1. orthorhombic CuAuO (Cmme, No. 67): DFT (LDA) (remark: doubtful: it includes the strain energy of another functional's geometry) ΔEf -0.23 eV per atom